Simulation summary

With PW6B95-D3(BJ)//ωB97X-D3(BJ), we obtain for the gas-phase proton-transfer reaction GeH₂Cl₂ + H₂ → GeH₃Cl + HCl a Δ_rH(298 K) of 60.2 kJ mol⁻¹. With HSE, we obtain for Hg on Si's site in beta-Si3N4 (P63/m) (charge +1, spin 3/2, about C1 symmetry, nucleus: Si with 4 N at 1.71 to 1.74 Å, 1.74 Å from the atom with the most spin, the lower in isotropic coupling's size of 2 such) (remark: the ground state is unsure) a N↑ − N↓ in the atom's Voronoi cell of 0.005 electrons, a s contribution to the site's PAW-sphere spin magnetisation of -0.003 electrons, a l = 1 component of the spin population in the atom's PAW sphere of -0.007 electrons and a d contribution to the site's PAW-sphere spin magnetisation of 0.008 electrons. With HSE, we obtain for the F_O-N_O associate in HZO (Pc, No. 7) (polar orthorhombic phase, Hf and Zr in alternate (001) planes, charge -1, spin 1/2, on the O site with 1 Hf and 2 Zr at a mean 2.11 Å and the O site with 2 Hf and 2 Zr at a mean 2.19 Å, about C1 symmetry, nucleus: Hf with 7 O at 2.06 to 2.23 Å, 3.38 Å from the atom with the most spin) (remark: hardly checked against measurements for such a metal; the isotropic part lacks core polarization) a ¹⁷⁷Hf A-tensor eigenvalue of smallest magnitude of 23.8 MHz, an intermediate-magnitude principal value of the ¹⁷⁷Hf hyperfine tensor of 26.1 MHz and a ¹⁷⁷Hf principal hyperfine coupling constant (largest in magnitude) of 26.5 MHz. Calculations on the band of the Si-Cl stretch of Cl bonded to Si (mixed with the antisymmetric Si-C stretch of C bonded to four Si; 2 modes per cell) at the reacting site after the step SiH2Cl2(g) → SiH2Cl* + Cl* (at the two atoms of one dimer (bare Si and bare C)) on otherwise H-terminated Si(001)-2×1 (2.4 nm² supercell) with rev-vdW-DF2 (remark: the product may have lower forms; less sure, as it couples to atoms that were held) yield a harmonic freq. (intensity-weighted avg.) of 498 1/cm. Calculations on Ru on Si's site in Si2CN4 (Aea2) with r²SCAN with HSE06 band edges (remark: the carriers may be the host's own; a charge may not be stable; a further charge may be stable) yield a lowest stable charge state of -3 e. With rev-vdW-DF2, we obtain for the band of the C-C stretch of CH3 bonded to C (one mode per cell) at the reacting site after the step O-SiMe3* + ZnEt2 → O-ZnEt* + SiMe3Et (earlier: SiMe3(NMe2) binds at O-H and loses NMe2 as HNMe2) on low-cristobalite SiO₂(101) (single-silanol coverage: 4.9 nm⁻²) (1.6 nm² supercell) (remark: such values missed their lab check in r2SCAN+rVV10; the product may have lower forms) a harmonic frequency of 993 1/cm. With RPBE, we obtain for magnesium fluoride (P4₂/mnm, No. 136) (rutile type, shear system (110)[001], other stress components held at zero) a true shear stress τ at γ = 1.4% of 0.68 GPa, a true shear stress τ at γ = 3.5% of 1.68 GPa, a true shear stress τ at γ = 7% of 3.33 GPa, a true shear stress τ at γ = 10.5% of 4.90 GPa, a true shear stress τ at γ = 14% of 6.35 GPa and a true shear stress τ at γ = 17.5% of 7.56 GPa. Calculations on a van der Waals bilayer of WSSe in AbA BcB registry with the S sides of its two S-W-Se layers facing each other (at 2 GPa vertical pressure, sites listed from the bottom up, capitals for anions) with rev-vdW-DF2 with spin-orbit coupling (remark: not checked against measurements) yield a VB edge position at Γ relative to E_vac on the upper side of -4.626 eV, a fraction of the VBM probability density in layer 1 from the bottom of 46 %, a fraction of the VBM probability density in layer 2 from the bottom of 54 %, a conduction band edge at a fraction 0.55 of the path from Γ to K with respect to the vacuum level above the slab of -3.823 eV, a layer-resolved CBM weight (layer 1, numbered bottom to top) of 68 % and a layer-resolved CBM weight (layer 2, numbered bottom to top) of 32 %.